Calculated properties

Compound & Space group & System & Theory & Cleaving energy [J m-2] \\
\hline
monoclinic MoS$_{6}$SnW & Cm & nanosheet, 1L nanosheet & rVV10 & 0.43 \\
monoclinic Mo$_{2}$S$_{5}$Se$_{3}$Sn$_{2}$ & Cm & nanosheet, N = 2 layers & HSE06+D3 & 0.29 \\
CoRe2O8 & P-3m1 & sheet, 1 layer & r2SCAN+rVV10 & 0.47 \\
WSSe & Pnnm & sheet, 1 layer & PET-OMAD-S+D3(BJ) (machine-learned potential) & 0.91 \\
rhombohedral I$_{3}$Sc & R$\bar{3}$ & nanosheet, 1L nanosheet & rVV10 & 0.27 \\
trigonal HfPtS$_{6}$Sn & P312 & nanosheet, N = 4 layers & rVV10 & 0.36 \\
monoclinic NbS$_{2}$Se$_{2}$Sn & C2/m & nanosheet, N = 2 layers & SCAN+rVV10 & 0.27 \\
trigonal AsP & P3m1 & nanosheet, 1L nanosheet & DFT (LDA) & 0.27 \\
monoclinic Hf$_{3}$S$_{4}$Se$_{6}$Ti$_{2}$ & Cm & nanosheet, N = 2 layers & r2SCAN+D3(BJ) & 0.38 \\
monoclinic O$_{3}$PdSe & C2/m & nanosheet, 1L nanosheet & rVV10 & 0.49 \\
monoclinic GeS$_{4}$Se$_{6}$Sn$_{4}$ & Cm & nanosheet, 1L nanosheet & r2SCAN+D3(BJ) & 0.30 \\
monoclinic Ga$_{2}$STe & C2/m & nanosheet, N = 2 layers & PET-OMAD-S+D3(BJ) (machine-learned potential) & 0.44 \\
monoclinic HfSe$_{8}$Ta$_{2}$Zr & C2/m & nanosheet, 1L nanosheet & r2SCAN+D3(BJ) & 0.42 \\
rhombohedral NiSe & R$\bar{3}$m & nanosheet, N = 3 layers & rVV10 & 0.59 \\
ReWSe$_{4}$ & No. 59 & ultrathin sheet, 3 ML & rVV10 & 0.50 \\
monoclinic NbS$_{3}$SeW & P2$_{1}$/m & nanosheet, 1L nanosheet & rVV10 & 0.47 \\